When Ti4Li2O9 (P-3c1) (gap: G0W0, wavelength: 365, pitch: 164, height: 292) is calculated with Meep, on r²SCAN with the gap of G0W0 from r²SCAN, the zone efficiency of a planar lens at 365 nm is 77 %. When Ti3Sc2O9 (Cmc21) is calculated with Meep, on r²SCAN with the gap of HSE06, the zone efficiency of a planar lens at 365 nm is 77 %.